Computed values

[DD-RSH-CAM] Ga7AlAs8 (F-43m, no. 216), In-for-Ga substitution, an ordered alloy, on the 24g site with 4 As neighbours at a mean 2.46 Å: nearest-neighbour distance dNN of In (neighbour: As), charge 0 = 2.58 Å, off-center displacement of In (charge state 0) = 0.02 Å